Computed values

[r2SCAN+rVV10] tetragonal BaZnSe₂ [P4₂/m, #84]: mean electron mass = 0.34 m_e
[r2SCAN+rVV10] tetragonal ordered Cs₂Te₀.₅Se₀.₅ [P4/mmm, #123]: mean electron mass = 0.35 m_e
[r2SCAN] CsRb2AlF6 [R-3m]: mean electron mass = 0.65 m_e
[r2SCAN] trigonal RbKTeO₃ [P3̄, #147]: mean electron mass = 1.30 m_e
[r2SCAN] monoclinic NaNpO₃ [Cc, #9]: mean electron mass = 3.80 m_e
[r2SCAN+U] rhombohedral Mg₄Mn₉O₁₃ [R3m, #160]: mean electron mass = 0.50 m_e
[r2SCAN+rVV10] monoclinic Rb₃Bi₂PuTe₆ [C2/m, #12]: mean electron mass = 25.00 m_e
[r2SCAN+rVV10] rhombohedral Li₄Sm₃TbTe₈ [R3̄m, #166]: mean electron mass = 0.42 m_e
[r2SCAN+rVV10] Sb16Se21S3 [P-1]: mean electron mass = 0.42 m_e
[r2SCAN+rVV10] monoclinic BaAgSbSe₃ [P2₁/m, #11]: mean electron mass = 0.32 m_e
[r2SCAN+rVV10] orthorhombic Cs₂CdI₃Br [Immm, #71]: mean electron mass = 0.48 m_e
[r2SCAN+U] MgTi11O20 [Cm]: mean electron mass = 4.80 m_e